Calculated properties

r2SCAN+rVV10 gives a free-standing (101) slab of polar orthorhombic (Pca21) ZrO2 with 8 cation layers (polar c direction, ε_∥ = +3% (biaxial), both faces bare) (remark: not checked against measurements; it may have no barrier to the lower form; only metastable; the k-mesh can miss a band edge) a bulk-referenced electron affinity (positive polarization face) of 1.58 eV and an EA (bulk band edge, negative polar face) of 2.47 eV.
r2SCAN+rVV10 predicts that a free-standing (101) film of 8 cation layers cut from polar orthorhombic (Pca21) Hf0.5Zr0.5O2 (polar axis c, Hf and Zr in alternate planes, at -3% biaxial strain, with 1 × (OH⁻ added on the positive face and H⁺ added on the negative face) per 35 Å² cell) (remark: not checked against measurements; sensitive to the arrangement of H; the k-mesh can miss a band edge) has a bulk-referenced electron affinity (positive polarization face) of 1.79 eV and an EA (bulk band edge, negative polar face) of 1.79 eV.
r2SCAN+rVV10 predicts that a free-standing (101) slab of polar orthorhombic (Pca21) HfO2 with 8 cation layers (c as the polar axis, O exchanged for F on the negative surface and F⁻ adsorbed on the positive surface, 3 of each per 1×2 cell of area 73 Å²) (remark: not checked against measurements; the k-mesh can miss a band edge) has a bulk-referenced electron affinity (positive polarization face) of 3.49 eV and an EA (bulk band edge, negative polar face) of 2.25 eV.